Q: What does r2SCAN+rVV10//rev-vdW-DF2 give for the reaction 12 IrSi(s) + Si3H8(g) → 3 Ir4Si5(s) + 4 H2(g) (remark: not checked against measurements)?
A: The electronic energy of reaction is -2.46 eV, the reaction free energy ΔG(T = 200 °C, p_i = 1 bar for each gas) is -3.59 eV, the reaction free energy ΔG(T = 300 °C, p_i = 1 bar for each gas) is -3.80 eV and the reaction free energy ΔG(T = 400 °C, p_i = 1 bar for each gas) is -4.01 eV.

Q: What does rev-vdW-DF2 give for the reaction 13/3 TiSi2(s) + Ti(N(CH3)2)3Cp(g) → 26/3 SiC(s) + 7/3 TiC(s) + 3 TiN(s) + 23/2 H2(g) (remark: this method missed its lab check, putting depositions too far uphill)?
A: The electronic energy of reaction is -9.27 eV, the reaction free energy ΔG(T = 200 °C, p_i = 1 bar for each gas) is -16.82 eV, the reaction free energy ΔG(T = 300 °C, p_i = 1 bar for each gas) is -17.86 eV and the reaction free energy ΔG(T = 400 °C, p_i = 1 bar for each gas) is -18.92 eV.

Task: estimate the rev-vdW-DF2 result for the reaction Rh(acac)3(g) + 24 H2O(g) → Rh(s) + 15 CO2(g) + 69/2 H2(g) (acac: acetylacetonate) (remark: this method missed its lab check, putting depositions too far uphill).
Answer: electronic energy of reaction 13.03 eV, reaction free energy ΔG(T = 200 °C, p_i = 1 bar for each gas) -6.46 eV, reaction free energy ΔG(T = 300 °C, p_i = 1 bar for each gas) -9.20 eV and reaction free energy ΔG(T = 400 °C, p_i = 1 bar for each gas) -12.03 eV

Q: What does RPBE//rev-vdW-DF2 give for the reaction Ir(C2H4)2Cp(g) + 5/2 H2(g) → Ir(s) + 9/2 C2H4(g) (remark: this method missed its lab check, putting depositions too far uphill)?
A: The electronic energy of reaction is -0.77 eV, the reaction free energy ΔG(T = 200 °C, p_i = 1 bar for each gas) is -1.74 eV, the reaction free energy ΔG(T = 300 °C, p_i = 1 bar for each gas) is -1.99 eV and the reaction free energy ΔG(T = 400 °C, p_i = 1 bar for each gas) is -2.23 eV.

Q: What does r2SCAN+rVV10//rev-vdW-DF2 give for the reaction NbI5(g) + 17/3 SiH4(g) → NbSi2(s) + 2/3 SiHI3(g) + 3 SiH3I(g) + 13/2 H2(g) (remark: this method missed its lab check, putting depositions too far uphill)?
A: The electronic energy of reaction is -2.00 eV, the reaction free energy ΔG(T = 200 °C, p_i = 1 bar for each gas) is -4.06 eV, the reaction free energy ΔG(T = 300 °C, p_i = 1 bar for each gas) is -4.45 eV and the reaction free energy ΔG(T = 400 °C, p_i = 1 bar for each gas) is -4.85 eV.

Task: estimate the optB88-vdW//rev-vdW-DF2 result for the reaction TaCp(CO)4(g) + 9/2 [Al(CH3)2Cl]2(g) + 5 H2(g) → Al3Ta(s) + 6 Al(CH3)3(g) + CpH(g) + 4 CO(g) + 9 HCl(g) (remark: this method missed its lab check, putting depositions too far uphill).
Answer: electronic energy of reaction 20.28 eV, reaction free energy ΔG(T = 200 °C, p_i = 1 bar for each gas) 12.57 eV, reaction free energy ΔG(T = 300 °C, p_i = 1 bar for each gas) 11.07 eV and reaction free energy ΔG(T = 400 °C, p_i = 1 bar for each gas) 9.60 eV

Q: What does rev-vdW-DF2 give for the reaction MoH2(EtCp)2(g) + 14 H2O(g) → Mo(s) + 14 CO(g) + 24 H2(g) (remark: this method missed its lab check, putting depositions too far uphill)?
A: The electronic energy of reaction is 24.55 eV, the reaction free energy ΔG(T = 200 °C, p_i = 1 bar for each gas) is 5.03 eV, the reaction free energy ΔG(T = 300 °C, p_i = 1 bar for each gas) is 2.00 eV and the reaction free energy ΔG(T = 400 °C, p_i = 1 bar for each gas) is -1.07 eV.

Q: What does rev-vdW-DF2 give for the reaction 3 [Al(N(CH3)2)3]2(g) + Ru(CO)5(g) → RuAl6(s) + 9 HN(CH3)2(g) + 9 CH3NCH2(g) + 5 CO(g) (remark: this method missed its lab check, putting depositions too far uphill)?
A: The electronic energy of reaction is 22.04 eV, the reaction free energy ΔG(T = 200 °C, p_i = 1 bar for each gas) is 5.76 eV, the reaction free energy ΔG(T = 300 °C, p_i = 1 bar for each gas) is 2.65 eV and the reaction free energy ΔG(T = 400 °C, p_i = 1 bar for each gas) is -0.43 eV.

Q: What does optB88-vdW//rev-vdW-DF2 give for the reaction RuOF4(g) + 3 HCOOH(g) → Ru(s) + 3 CO2(g) + H2O(g) + 4 HF(g) (remark: this method missed its lab check, putting depositions too far uphill)?
A: The electronic energy of reaction is -4.47 eV, the reaction free energy ΔG(T = 200 °C, p_i = 1 bar for each gas) is -7.03 eV, the reaction free energy ΔG(T = 300 °C, p_i = 1 bar for each gas) is -7.53 eV and the reaction free energy ΔG(T = 400 °C, p_i = 1 bar for each gas) is -8.03 eV.

Task: estimate the rev-vdW-DF2 result for CoSi2(s) formation via Co(CO)4(g) + 4 SiH3Cl(g) → CoSi2(s) + 2 SiCl2(g) + 4 CO(g) + 6 H2(g) (remark: this method missed its lab check, putting depositions too far uphill).
Answer: electronic energy of reaction 3.19 eV, reaction free energy ΔG(T = 200 °C, p_i = 1 bar for each gas) -1.30 eV, reaction free energy ΔG(T = 300 °C, p_i = 1 bar for each gas) -2.14 eV and reaction free energy ΔG(T = 400 °C, p_i = 1 bar for each gas) -2.98 eV

Q: What does r2SCAN+rVV10//rev-vdW-DF2 give for the reaction Ti(N(CH3)2)4(g) + 3/2 [AlCl3]2(g) + 5/2 H2(g) → Al3Ti(s) + 4 CH3NCH2(g) + 9 HCl(g) (remark: this method missed its lab check, putting depositions too far uphill)?
A: The electronic energy of reaction is 17.04 eV, the reaction free energy ΔG(T = 200 °C, p_i = 1 bar for each gas) is 10.85 eV, the reaction free energy ΔG(T = 300 °C, p_i = 1 bar for each gas) is 9.71 eV and the reaction free energy ΔG(T = 400 °C, p_i = 1 bar for each gas) is 8.56 eV.

Q: What does r2SCAN+rVV10//rev-vdW-DF2 give for the reaction 3 Rh(C2H4)2Cp(g) + 4 SiH3CH3(g) → Rh3Si4(s) + 3 CpH(g) + 8 C2H4(g) + 13/2 H2(g) (remark: this method missed its lab check, putting depositions too far uphill)?
A: The electronic energy of reaction is -0.25 eV, the reaction free energy ΔG(T = 200 °C, p_i = 1 bar for each gas) is -7.48 eV, the reaction free energy ΔG(T = 300 °C, p_i = 1 bar for each gas) is -8.84 eV and the reaction free energy ΔG(T = 400 °C, p_i = 1 bar for each gas) is -10.18 eV.

Q: What does optB88-vdW//rev-vdW-DF2 give for the reaction Co(iPr-dad)2(g) + SiHCl3(g) → CoSi(s) + 2 CH3CN(g) + C2H4(g) + 5 C2H2(g) + 2 H2(g) + 3 HCl(g) + 2 NH3(g) (iPr-dad: 1,4-diisopropyl-1,4-diazabutadiene) (remark: this method missed its lab check, putting depositions too far uphill)?
A: The electronic energy of reaction is 16.78 eV, the reaction free energy ΔG(T = 200 °C, p_i = 1 bar for each gas) is 5.70 eV, the reaction free energy ΔG(T = 300 °C, p_i = 1 bar for each gas) is 3.70 eV and the reaction free energy ΔG(T = 400 °C, p_i = 1 bar for each gas) is 1.70 eV.

Q: What does optB88-vdW//rev-vdW-DF2 give for the reaction Ru(tmm)(CO)3(g) + SiH4(g) → RuSi(s) + 2 C2H4(g) + 3 CO(g) + H2(g) (tmm: trimethylenemethane) (remark: this method missed its lab check, putting depositions too far uphill)?
A: The electronic energy of reaction is 1.44 eV, the reaction free energy ΔG(T = 200 °C, p_i = 1 bar for each gas) is -1.46 eV, the reaction free energy ΔG(T = 300 °C, p_i = 1 bar for each gas) is -2.04 eV and the reaction free energy ΔG(T = 400 °C, p_i = 1 bar for each gas) is -2.61 eV.

Q: What does RPBE//rev-vdW-DF2 give for the reaction Ir(EtCp)(cod)(g) + 1/2 Si2Cl6(g) + 4 H2(g) → IrSi(s) + cyclo[C(CHCH3)CHCHCHCH](g) + 2 C2H4(g) + C2H2(g) + 2 CH4(g) + 3 HCl(g) (cod: 1,5-cyclooctadiene) (remark: this method missed its lab check, putting depositions too far uphill)?
A: The electronic energy of reaction is 1.41 eV, the reaction free energy ΔG(T = 200 °C, p_i = 1 bar for each gas) is -1.90 eV, the reaction free energy ΔG(T = 300 °C, p_i = 1 bar for each gas) is -2.59 eV and the reaction free energy ΔG(T = 400 °C, p_i = 1 bar for each gas) is -3.27 eV.

Q: What does r2SCAN+rVV10//rev-vdW-DF2 give for NiSi deposition via Ni(PF3)4(g) + SiH2I2(g) → NiSi(s) + 4 PF3(g) + 2 HI(g) (remark: this method missed its lab check, putting depositions too far uphill)?
A: The electronic energy of reaction is 2.90 eV, the reaction free energy ΔG(T = 200 °C, p_i = 1 bar for each gas) is -0.22 eV, the reaction free energy ΔG(T = 300 °C, p_i = 1 bar for each gas) is -0.79 eV and the reaction free energy ΔG(T = 400 °C, p_i = 1 bar for each gas) is -1.36 eV.